PBEsol gives the band of the symmetric C-H stretch of CH2 bonded to two C (2 modes per cell) at the reacting site after the step O-H* + SiMe3(NC4H8) → O-SiMe2(NC4H8)* + CH4 on α-cristobalite SiO2(101) with 4.9 single silanols per nm² (1.6 nm² cell) (remark: such values missed their lab check in r2SCAN+rVV10; the product may have lower forms) an intensity-weighted band centre (harmonic) of 2988 1/cm.